Simulation summary

Q: What does PET-OMat-S (machine-learned potential) give for As substituting for Se (next to 4 La and 1 Se) in LaSe2 (C2/m) (1 in 16) (remark: doubtful: the cells may differ in a second way, such as a distortion that only some of them made, so their differences needn't come from the stated change)?
A: The substitution energy is 1.57 eV.

Q: What does HSE06 give for a neutral missing strontium atom (V_{Sr}) in SrMg2Pd (Cmcm) (periodic cell with 32 atoms)?
A: The density of states within about 0.4 eV of the Fermi level is 0.445 states/eV per atom.

Q: What does HSE06 give for In substituting for Mg (site 5 of 5) in Mg15Y (P-6m2) (1 in 30)?
A: The density of states within about 0.4 eV of the Fermi level is 0.400 states/eV per atom.

Q: What does r2SCAN give for Sn substituting for Nb (site 1 of 2) in Nb2WMo4 (R3m) (1 in 8)?
A: The substitution energy is 1.01 eV.

Task: estimate the HISS result for substitutional nickel on the platinum site (Ni_{Pt}) (4-fold site) in Ba2Pt3CuGe4 (C222) (1/9 substitution).
Answer: density of states within about 0.4 eV of the Fermi level 0.363 states/eV per atom

Q: What does HSE06 give for substitutional tin on the indium site (Sn_{In}) in HgIn2PbCl4 (C2/m) (1/6 substitution)?
A: The substitution energy is 1.40 eV.

Task: estimate the LDA result for substitutional zinc on the aluminum site (Zn_{Al}) (12-fold site) in YCoAl5 (P4/mmm) (1/20 substitution) (remark: doubtful: the k-mesh, or the interpolation on it, may be too coarse).
Answer: density of states within about 0.4 eV of the Fermi level 0.302 states/eV per atom

Task: estimate the TM result for the Hf2RuSi2(100) surface (P4/mbm) (18.8 Å slab) (remark: doubtful: it includes the strain energy of another functional's geometry).
Answer: surface energy 2.79 J/m2

Task: estimate the PET-OMat-S (machine-learned potential) result for substitutional zinc on the gallium site (Zn_{Ga}) in RuIr6Ga (P4/mmm) (1/4 substitution).
Answer: substitution energy 0.34 eV

Task: estimate the PBEsol result for the (001) surface of PaCl4 (I41/amd) (9.4 Å film).
Answer: net magnetic moment 0.20 μB/atom

Task: estimate the GAM result for the Ti2TaW2Mo4(100) surface (C2/m) (6.4 Å slab) (remark: doubtful: it includes the strain energy of another functional's geometry).
Answer: surface energy 3.70 J/m2

Q: What does r2SCAN+SOC give for the YRuSi(100) surface (P4/nmm) (18.7 Å slab)?
A: The density of states within about 0.2 eV of the Fermi level is 0.697 states/eV per atom.

Q: What does PBEsol give for Sc6ZnAl5 (Cmmm) (remark: without LO-TO splitting)?
A: The highest zone-center phonon frequency is 335 cm-1.

Q: What does HISS give for Hf5Ru4In (P4/mmm)?
A: The density of states within about 0.2 eV of the Fermi level is 0.317 states/eV per atom.

Task: estimate the BEEF-vdW result for the YGaSe2(11-20) surface (R-3m) (4.0 Å slab).
Answer: ionization energy 5.35 eV

Q: What does rMS-RPBEl give for a thin (110)-oriented layer of LiNi2Si (≈10 Å thick, Li → Cu substitution at the outermost Li sites)?
A: The work function is 4.86 eV.